amorphous SiO2 after drying, with 1.4 free OH/nm² and exposed, strained Si centers, Al atom (bonded to 2 C and Cl, and to O of the surface) of intact adsorbed AlMe2Cl, 0.69 nm⁻² coverage / PBEsol ΔSCF on r2SCAN+rVV10 geometries (remark: not checked against measurements; one small patch, and a learned potential made the glass; the surface is metastable, as it has a lower form; at best metastable, as a reacted form is lower) / core-level Al 2p3/2 binding-energy shift (relative to Al bonded to 2 C and Cl in gaseous AlMe2Cl): -0.73 eV
hydroxyl-covered (0001) face of alpha-Al2O3 bearing 15.3 bridged OH groups per square nanometre, surface Al atom (bonded to 5 O; 1.3 Å below the adsorbate-free surface's top heavy atom) beside the adsorbed product of the step OH* + MeSO3H → O3SMe* + H2O, 0.73 nm⁻² coverage / HSE06 ΔSCF on r2SCAN+rVV10 geometries (remark: its lab check passed, but had no case like this; the product may have lower forms) / core-level Al 2p3/2 binding-energy shift (relative to the substrate's own line): 0.55 eV
bare NiAl(110) surface, surface Al atom (bonded to 6 Ni and 4 Al, and to Zn of the adsorbate; level with the adsorbate-free surface's top heavy atom) beside reacted ZnMe2 (split into CH3Zn (on Al and Ni) and CH3 (on Al and Ni)), 1.08 nm⁻² coverage / PBEsol ΔSCF on r2SCAN+rVV10 geometries (remark: its lab check passed, but had no case like this; other products may be lower) / core-level Al 2p3/2 binding-energy shift (relative to the substrate's own line): -0.06 eV
bare RuAl(110) surface, surface Al atom (bonded to 6 Ru and 3 Al, and to Ru of the adsorbate; 0.1 Å above the adsorbate-free surface's top heavy atom) beside intact adsorbed Ru(EtCp)2, 1.00 nm⁻² coverage / r2SCAN ΔSCF on r2SCAN+rVV10 geometries (remark: its lab check passed, but had no case like this; partly dissociated, with a bond stretched by over 18%; at best metastable, as a reacted form is lower) / core-level Al 2p3/2 binding-energy shift (relative to the substrate's own line): 0.26 eV / initial-state part of the Al 2p3/2 shift (relative to the substrate's own line): 0.41 eV / final-state (screening) part of the Al 2p3/2 shift (relative to the substrate's own line): -0.15 eV
bare AlN(10-10) surface, Al atom (in CH3AlCl; bonded to C and Cl, and to 2 N and Al of the surface) of reacted AlMe2Cl (split into CH3AlCl (on Al and N) and CH3 (on Al)), 1.08 nm⁻² coverage / r2SCAN ΔSCF on r2SCAN+rVV10 geometries (remark: its lab check passed, but had no case like this; other products may be lower) / core-level Al 2p3/2 binding-energy shift (relative to the substrate's own line): 1.34 eV / initial-state part of the Al 2p3/2 shift (relative to the substrate's own line): 1.14 eV / final-state (screening) part of the Al 2p3/2 shift (relative to the substrate's own line): 0.20 eV
bare Ir(111), Al atom (bonded to 2 C and Cl, and to 3 Ir of the surface) of intact adsorbed AlMe2Cl, coverage 0.98 per nm² / RPBE ΔSCF on r2SCAN+rVV10 geometries (remark: not checked against measurements; partly dissociated, with a bond stretched by over 18%) / core-level Al 2p3/2 binding-energy shift (relative to Al bonded to 2 C and Cl in gaseous AlMe2Cl, after adding the adsorbate-free surface's work function): -2.04 eV